Simulation summary

[revPBE] FeGeSi (space group Fmmm): magnetization M = 0.00 μB/atom
[PBE+D3(BJ)] TaSSe (space group P-6m2): average volume per atom = 19.8 Å³ per atom
[PBE] LaPtAl3 (space group I4mm, no. 107): incompressibility = 92 GPa
[r²SCAN] cinnabar HgTe, +0.75% equibiaxial strain in (0001): lowest zone-centre optic mode frequency (negative when imaginary) = 21.17 cm^-1
[PBEsol] PdAs2O6 (space group P-31m, no. 162): enthalpy of formation = -1.01 eV per atom
[PBE] Ti4Co5Ni (space group P4/mmm, no. 123) (remark: doubtful): magnetization M = 0.37 μB/atom
[SevenNet-0 (machine-learned potential)] In4AlP4As (space group Cm): average volume per atom = 25.7 Å³ per atom
[r²SCAN] Cd3Zn3S5Se (space group P3m1, no. 156): average volume per atom = 23.0 Å³ per atom
[r²SCAN] PbPdO2 (space group Imma, no. 74), uniaxial [001] strain of -0.75% (remark: doubtful): DOS within ~0.2 eV of EF = 0.027 states/eV per atom
[PET-OMat-S (machine-learned potential)] Co3Ni4Cu (space group P4mm, no. 99): average volume per atom = 10.9 Å³ per atom
[r²SCAN] Lu4Ti3O12 (space group R-3, no. 148): hole effective mass (harmonic mean over directions) = 0.966 m0
[PBEsol] Ga4NPAs2 (space group I-4), -1% biaxial strain in the (001) plane: hole effective mass (harmonic mean over directions) = 0.145 m0, E_strained − E_unstrained = 1.682 meV/atom, mean in-plane stress σ∥ (positive = tensile) = -1.456 GPa
[optB86b-vdW+U] hexagonal Gd2O3, uniaxial [1-100] strain of -1.5%: magnetization M = 2.80 μB/atom
[vdW-DF-cx] monoclinic LiYO2, (001) plane strained biaxially by +2.4%, remaining dimensions unchanged (remark: doubtful): hole effective mass (harmonic mean over directions) = 1.517 m0
[HSE06@PBE] GeSi3 (space group R3m): calculated lowest direct band-gap energy E_dir = 1.778 eV
[PBE] NbI4 (space group P4/mcc, no. 124): average volume per atom = 53.4 Å³ per atom
[PBE] ZrTaW2N4 (space group P2/m, no. 10), external pressure of 2.5 GPa: average volume per atom = 10.7 Å³ per atom
[rev-vdW-DF2] WSn3STe7 (space group Pm): average volume per atom = 29.6 Å³ per atom
[PET-OMat-S (machine-learned potential)] CsLiCu2Cl6 (space group I-4m2, no. 119), external pressure of 1.5 GPa: average volume per atom = 23.3 Å³ per atom
[PBEsol] Be2NbScSi2 (space group P-3m1, no. 164), external pressure of 4 GPa: calculated band gap Eg = 0.00 eV
[HSEsol] Zn4SSe3 (space group R3m): calculated lowest direct band-gap energy E_dir = 2.409 eV
[PBEsol+D3(BJ)] In6Al2P7As (space group P3m1, no. 156): calculated lowest direct band-gap energy E_dir = 0.882 eV
[r²SCAN] VTaSe4 (space group P-6m2, no. 187): magnetization M = 0.16 μB/atom
[PET-MAD-S 1.6 (machine-learned potential)] D023 HfAl3 (space group I4/mmm, no. 139), +1.5% equibiaxial strain in (100): average volume per atom = 17.2 Å³ per atom
[PBEsol] Nb4VN5 (space group P-6m2, no. 187), -1% equibiaxial strain in (0001): perpendicular strain ε⊥ along the (0001) normal = 0.379 %
[PBEsol] CaMgOS (space group R3m): average volume per atom = 15.5 Å³ per atom
[PBEsol] Fe2Pb (space group P63/mmc, no. 194): theoretical density = 11.62 g/cm3, average nearest-neighbour interatomic distance = 2.598 Å, unit-cell edge length a = 4.454 Å, c-axis length = 5.304 Å, average nearest-neighbor distance at the 11-coordinate Pb site = 2.762 Å
[r2SCAN+rVV10] GeSiC2 (space group P-4m2, no. 115): me* = 0.30 m0
[PET-OMat-S (machine-learned potential)] La2Co3 (space group Cmce, no. 64), +2% equibiaxial strain in (001): E_strained − E_unstrained = 1.809 meV/atom, mean in-plane stress σ∥ (positive = tensile) = 0.673 GPa
[PBE] InGaBi2 (space group R3m): average volume per atom = 36.9 Å³ per atom
[PBEsol] WMo (space group Cmmm, no. 65): DOS within ~0.2 eV of EF = 0.536 states/eV per atom, average Fermi velocity = 7.743 10⁵ m/s
[r²SCAN] W2Mo3 (space group C2/m, no. 12), uniaxial [001] strain of +2%: DOS within ~0.2 eV of EF = 0.504 states/eV per atom, E_strained − E_unstrained = 5.805 meV/atom, uniaxial stress σ (positive in tension) = 5.919 GPa